Ba13Hg2Te13 (space group #139) by r2SCAN+rVV10 -> magnetic moment 0.00 μB/atom